MACE-MPA-0 (machine-learned potential) gives In3Ga3AsP5 (space group Pm) a formation energy from the elements of -0.23 eV/atom. DFT-LDA predicts that MgYScPd3 (space group I4/mmm) has a volume per atom of 17.5 Å^3/atom. DFT (PBEsol) predicts that a La3CoAl3Si2(10-10) slab (space group P-62m) (6.1 Å film) has a work function of 3.11 eV. hybrid DFT (HSE06) gives a neutral Ga-on-Al antisite (site 2 of 4) in InGa3Al4P8 (space group R3m) (48-atom cell, from the pure elements) (remark: doubtful: it includes the strain energy of another functional's geometry) a defect formation enthalpy ΔHf of 0.44 eV. hybrid DFT (HSE06) predicts that a CaAuInGa(110) slab (space group C2/m) (8.2 Å film) (remark: doubtful: it includes the strain energy of another functional's geometry) has a specific surface energy of 0.92 J m-2. DFT (PBEsol) predicts that Bi_Te (next to 3 Be and 1 Zn) in BeZnTe2 (space group Pmn21) (1 in 16) has a calculated max. energy gap near EF of 1.573 eV and a calculated energy gap between occupied and unoccupied states of 0.000 eV. hybrid DFT (HSE06) predicts that SrPdZn (space group Pnma) has a near-Fermi-level density of states (DOS, window half-width ≈ 0.4 eV) of 0.349 states/eV per atom. r²SCAN+D3(BJ) gives Ti3Br2Cl4 (space group P1) (remark: doubtful) a directionally averaged hole effective mass (harmonic mean) of 1.009 m_e. MACE-MPA-0 (machine-learned potential) gives Ru_Nb in 2H-NbS2 (space group P63/mmc) (1 in 8) (remark: doubtful: it includes the strain energy of another functional's geometry) an energy of substitution of 1.63 eV. hybrid DFT (HSE06) gives neutral V_Cl (site 1 of 3) in a sheet of AgCoCl3 (20-atom cell) (remark: not the ground state; doubtful: the run may have ended in a false, metastable or unconverged electronic or spin state) a calculated max. energy gap near EF of 2.176 eV and a calculated energy gap between occupied and unoccupied states of 2.176 eV. DFT (r2SCAN) predicts that MnSn4Se5 (space group I4) has a formation energy from the elements of -0.49 eV/atom. hybrid DFT (HSE06) gives Ga_Ge in Ni5Al2Ge (space group C2/m) (1 in 4) an energy of substitution of -0.29 eV.